WMo₈ (space group #139); r²SCAN; electrons per atom (filled shells, W 5d): 4.8; band centre from the Fermi level (filled shells, W 5d): -3.11 eV; electrons per atom (filled shells, Mo 4d): 5.1; band centre from the Fermi level (filled shells, Mo 4d): -3.00 eV
NaCoPO₄ (space group #14); r2SCAN+U; electrons per atom (filled shells, Co 3d): 7.2; band centre from the valence band top (filled shells, Co 3d): -2.32 eV; electrons per atom (filled shells, P 3p): 1.1; band centre from the valence band top (filled shells, P 3p): -5.65 eV; electrons per atom (filled shells, O 2p): 5.1; band centre from the valence band top (filled shells, O 2p): -3.43 eV
C₁₂H₉Br₂NO₂S (space group #2); r2SCAN+rVV10; electrons per atom (filled shells, C 2p): 2.8; band centre from the valence band top (filled shells, C 2p): -4.79 eV; electrons per atom (filled shells, H 1s): 0.7; band centre from the valence band top (filled shells, H 1s): -6.02 eV; electrons per atom (filled shells, O 2p): 4.8; band centre from the valence band top (filled shells, O 2p): -3.87 eV
MgFe₃Rh₄ (space group #166); r²SCAN; electrons per atom (filled shells, Fe 3d): 6.4; band centre from the Fermi level (filled shells, Fe 3d): -4.16 eV; electrons per atom (filled shells, Rh 4d): 8.5; band centre from the Fermi level (filled shells, Rh 4d): -3.06 eV